| Crystal | Symmetry | System | Theory | Result |
|---|---|---|---|---|
| Pt0.629Po0.371S2 | P-3m1 | chemically disordered alloy | r2SCAN+rVV10 | ΔH_mix 67.6 meV per atom; Ω (regular solution model) 0.869 eV per shared site; mass density 6.69 g cm⁻³; deviation from Vegard's law, (V − V_Vegard)/V_Vegard 2.8 % |
| (110) chalcopyrite-type SnZnSb2 surface | - | terminated by Sb over ZnSn, from the bulk band edges | HSE06 | electron affinity χ 4.2 eV |